DFT results

ZnSnO₂ (P4mm, #99), at 1.5 GPa by rev-vdW-DF2 (remark: doubtful) -> harmonic mean of the directional hole effective masses 0.920 m₀
ZnHgSTe (P3m1, #156) by PET-OMat-S (machine-learned potential) (remark: without LO-TO splitting) -> highest optical phonon frequency at Γ 271 cm⁻¹
TaNbO5 (I4mm) by DFT (r2SCAN) (remark: doubtful: it includes the strain energy of another functional's geometry) -> E_f -2.76 eV atom⁻¹
WTiMo₂Te₈ (Pmm2, #25) by optB88-vdW -> E_f -0.21 eV atom⁻¹